First-principles data

Q: What does GGA-PBEsol give for tetragonal Al4Ni5Ti (space group P4/mmm) (same cell size and shape as ScNi5Al4)?
A: The average DOS within approximately ±0.2 eV of the Fermi level is 0.685 states/eV per atom.